DFT results

NaPt4Sb2 (space group R-3m, rhombohedral)
functional: PET-OMAD-S (machine-learned potential)
mean atomic volume: 19.5 A^3/atom